Computed values

Calculations on Sr4CaZn (space group P4/mmm) (-1.2% biaxial strain in the (001) plane) with PBEsol+D3(BJ) yield a density of states N(E) averaged over approximately E_F ± 0.2 eV of 1.171 states/eV per atom. Calculations on La3Cu4Sn4 (space group I-43m) with PBEsol yield an E_f of -0.4 eV atom⁻¹. Calculations on Ti4AlC2S (space group P-6m2) with PBEsol yield a density of states N(E) averaged over approximately E_F ± 0.2 eV of 0.288 states/eV per atom. With PBEsol, we obtain for ordered Ba0.25Sr0.75ZrO3 (space group Amm2) an E_f of -3.4 eV atom⁻¹. Calculations on In6BAs7 (space group R3m) with PET-MAD-S 1.6 (machine-learned potential) yield a stiffness matrix element C44 of 24.62 GPa, a VRH Poisson's ratio of 0.320, a H_V (empirical estimate) of 3.598 GPa, a polycrystalline P-wave velocity of 4.043 km s⁻¹, an aggregate shear-wave velocity V_S of 2.080 km s⁻¹ and a Debye temperature from elastic constants of 233.0 K. Calculations on In2AlAs2Sb (space group P-3m1) with HSE06 yield an E_f of -0.1 eV atom⁻¹. With r2SCAN, we obtain for K2CdSnI6 (space group R3) ((0001) biaxial strain, ε = +2%) a V/N of 43 Å^3/atom. Calculations on Nb2Fe3 (space group I4/mmm) with PBEsol yield an E_f of 0.0 eV atom⁻¹.